CaMgP2Se6 (R3, no. 146), two-dimensional structure, 3-layer
functional: r2SCAN+D3(BJ)
conduction-band effective mass: 0.47 m0

Sb2ScAlO6 (R3m, no. 160)
functional: OFR2
conduction-band effective mass: 0.51 m0

Bi4Se3S5 (Cm)
functional: LDA
remark: doubtful
conduction-band effective mass: 0.38 m0

In8SeS7 (R3m, no. 160)
functional: r2SCAN+D3(BJ)
conduction-band effective mass: 0.17 m0

Be8Se7O (P3m1, no. 156)
functional: GGA-PBEsol
conduction-band effective mass: 0.36 m0

BaAu2SnS4 (I222, no. 23)
functional: HSE06
conduction-band effective mass: 0.38 m0

HgAl3GaSb4Te (Pm, no. 6)
functional: r²SCAN
conduction-band effective mass: 0.08 m0

HfTeSe4 (P2/m, no. 10), two-dimensional structure, layer count 1
functional: LDA
remark: doubtful
conduction-band effective mass: 0.15 m0

Mg12S10TeSe (C2, no. 5)
functional: r²SCAN
conduction-band effective mass: 0.30 m0

RbKN6 (I422, no. 97)
functional: GGA-PBEsol
conduction-band effective mass: 1.17 m0

Mg2Cd3S2Se3 (Cm, no. 8)
functional: MS-B86bl
conduction-band effective mass: 0.18 m0

LaBiIn2O6 (Pmn21, no. 31)
functional: GGA-PBEsol
conduction-band effective mass: 1.00 m0

BeHg3Te3S (R3m, no. 160)
functional: GGA-PBEsol
conduction-band effective mass: 0.05 m0

InAl2Ga2BP6 (Cm, no. 8)
functional: GGA-PBEsol
conduction-band effective mass: 0.24 m0

KTaN2 (I-42d)
functional: sX-LDA
conduction-band effective mass: 0.51 m0

Na2TaNbSe3Te (Cm, no. 8)
functional: r²SCAN
remark: doubtful
conduction-band effective mass: 0.52 m0

Cs2PbCd2Se4 (C2/m, no. 12)
functional: HSE06
conduction-band effective mass: 0.41 m0

NaSnBr3 (sodium tin tribromide) (Cmc21, no. 36), two-dimensional structure, layer count 1
functional: rVV10
conduction-band effective mass: 0.39 m0

CdZnTe2 (Cm, no. 8)
functional: GGA-PBEsol
conduction-band effective mass: 0.07 m0

K2TlVSe4 (I-42m, no. 121)
functional: BEEF-vdW
conduction-band effective mass: 1.21 m0

Sn3ZnO4 (Amm2, no. 38), two-dimensional structure, 3-layer
functional: rVV10
conduction-band effective mass: 0.52 m0

Cd4HgS3Te2 (Cm, no. 8)
functional: HISS
conduction-band effective mass: 0.13 m0

Al3B2As5 (Imm2)
functional: r²SCAN
conduction-band effective mass: 0.31 m0

beta-tellurium(I) iodide (C2/m, no. 12), two-dimensional structure, 2-layer
functional: revTPSS
conduction-band effective mass: 0.33 m0